When *CH<sub>3</sub>CHCHC → *CH<sub>3</sub>CCHC + *H on Ni<sub>2</sub>Al<sub>3</sub>(10-11) (Al-terminated) is calculated with r2SCAN+rVV10//rev-vdW-DF2 (remark: not checked against measurements), the reaction energy E<sub>rxn</sub>, non-interacting separate adsorbates is -0.06 eV.